Computed values

| Formula | Space group | Case | Theory | Remark | Result | measured |
|---|---|---|---|---|---|---|
| Ge2I6Mg | #12 | - | r2SCAN+rVV10 | - | lattice constant a 18.40 Å; lattice constant b 4.199 Å; lattice constant c 8.467 Å; density 4.864 g/cm³; mean distance to the nearest neighbour 2.958 Å; β of the conventional cell 103.6 ° | - |
| Mo2SSeTe2 | #1 | I atom occupying a Se lattice site (I_Se), 1 in 6 | HSE06 | - | calculated widest gap near the Fermi level 0.920 eV; calculated gap between filled and empty levels 0.000 eV | - |
| MnFeCoNi | I-4m2 | (100) surface, 3.5 Å film | HSEsol | - | work function 4.3 eV | - |
| Nb3Se4 | #176 | Pd atom occupying a Nb lattice site (Pd_Nb), 1 in 12 | PBEsol | - | lattice constant a 10.02 Å; lattice constant c 3.452 Å; mean distance from the doped site to its 8 nearest neighbours 2.740 Å; change in volume per atom 1.023 % | - |
| (11-20) Pt3Rh surface | #166 | 4.1 Å film | r²SCAN | - | density of states within about 0.2 eV of the Fermi level 2.372 states/eV per atom | - |
| orthorhombic iron disilicide | - | - | vdW-DF2 | - | formation energy -0.1 eV/atom | formation enthalpy -18.6 kcal/mol (298 K) |
| ordered Mg0.375Cd0.625Te | #6 | As atom occupying a Te lattice site (As_Te) (site 4 of 8), 1 in 16 | r²SCAN | - | substitution energy 1.9 eV | - |
| orthorhombic Ba2SiO4 | Pnma | H substituting for O (site 2 of 3), 1 in 16 | HSE06 | - | lattice constant a 7.521 Å; lattice constant b 5.809 Å; lattice constant c 10.47 Å; mean distance from the doped site to its nearest neighbour 1.532 Å; change in volume per atom 1.943 % | - |
| InPdZr6 | #200 | - | HSE12s | - | density of states within about 0.4 eV of the Fermi level 0.854 states/eV per atom | - |
| (10-10) AlCo4W surface | #164 | 8.0 Å film | r2SCAN+rVV10 | - | work function 4.6 eV | - |
| CIn2O7Ta2 | #1 | middle pair | CHGNet 0.3.0+D3(BJ) (machine-learned potential) | - | interaction energy of the pair (negative for attraction) 0.068 eV | - |
| (11-20) Cd3Mg2SeTe4 surface | #160 | 4.5 Å film | PBEsol | - | electron affinity 3.4 eV | - |
| LaNi6Pt4Y | #71 | - | HSE06 | doubtful: the run may have ended in a false, metastable or unconverged electronic or spin state | net magnetic moment 0.4 μB/atom | - |
| (010) Ag3AuS2 surface | #72 | 6.3 Å film | r2SCAN+D3(BJ)-ATM | - | ionization energy 5.2 eV | - |
| (100) ordered CdS0.5Te0.5 surface | #31 | 10.9 Å film | PBEsol | - | ionization energy 5.6 eV | - |
| (10-10) Ag2In4LaPd surface | #166 | 5.4 Å film | MACE-MPA-0 (machine-learned potential) | - | surface energy 0.6 J/m2 | - |
| (100) Cu2NiO3 surface | #59 | 3.9 Å film | HSE06 | not the ground state | ionization energy 5.5 eV | - |
| Mg2Sc2Pd | I4/mmm | neutral Mg-on-Pd antisite, 25-atom cell, from the pure elements | rMS-RPBEl | doubtful: it includes the strain energy of another functional's geometry | formation energy 2.0 eV | - |
| AuK5O2Te | #123 | - | r²SCAN | - | volume 30 Å³/atom | - |
| LaNbO4 | I41/a | (101) surface, 14.6 Å film | r2SCAN+rVV10+SOC | doubtful: it includes the strain energy of another functional's geometry | surface energy 1.2 J/m2 | - |
| PSe2Ti2 | #166 | two-dimensional crystal, 3 layers | rVV10 | - | work function 5.5 eV | - |
| Sn2Ta5V | #115 | Mn atom occupying a vanadium lattice site (Mn_V), 1 in 4 | r2SCAN+rVV10 | doubtful: the cells may be in different spin or electronic states, so their differences needn't come from the stated change | substitution energy 0.0 eV | - |
| AsB4In4P2Sb5 | #42 | - | r²SCAN | - | volume 23 Å³/atom | - |
| MgTiGa2 | P4/mmm | neutral Ti-on-Ga antisite, 32-atom cell | r2SCAN+SOC | - | density of states within about 0.4 eV of the Fermi level 0.453 states/eV per atom | - |
| (010) Au4HfSc surface | #12 | 3.5 Å film | optB88-vdW | - | work function 4.5 eV | - |
| Ta2Nb3C2N3 | P3m1 | Se substituting for C (next to 6 Ta), 1 in 8 | mBEEF | doubtful: it includes the strain energy of another functional's geometry | substitution energy 1.7 eV | - |
| As4CaHfY2 | #10 | vanadium atom occupying a Hf lattice site, 1 in 4 | r²SCAN | - | density of states within about 0.4 eV of the Fermi level 0.204 states/eV per atom; spin polarisation near the Fermi level 27.00 %; net spin moment of the cell 1.782 μB; largest spin moment on one atom 2.049 μB | - |
| AgBa2 | - | (100) thin film, about 12 Å thick | HSE06 | - | density of states within about 0.2 eV of the Fermi level 0.766 states/eV per atom | - |
| AgFPbSe | #129 | neutral H interstitial (H_i), 32-atom cell, from the pure elements | r²SCAN | - | formation energy 1.9 eV | - |
| Au2Cu4Pt3 | #12 | neutral antisite Pt on the Cu sublattice (Pt_Cu) (next to 3 Au, 3 Cu and 6 Pt), 36-atom cell, from the pure elements | HSE06 | doubtful: it includes the strain energy of another functional's geometry | formation energy 0.2 eV | - |
| Cu2HfSe4Tl2 | #12 | - | r2SCAN+rVV10+SOC | - | calculated band gap 0.5 eV | - |
| Fe13Si2 | #12 | - | HSE06 | doubtful: it includes the strain energy of another functional's geometry | formation energy 0.0 eV/atom | - |